{"formula": "Be4Zn2SeS5", "sg": "No. 8", "xc": "HSE06 with spin-orbit coupling where it matters, at 300 K", "density-of-states mass of the holes in HSE06 [mₑ]": 0.72}
{"formula": "Al2CdTe4", "sg": "No. 121", "case": "carriers: holes", "xc": "HSE06 with spin-orbit coupling where it matters, at 300 K", "density-of-states mass of the holes in HSE06 [mₑ]": 0.45}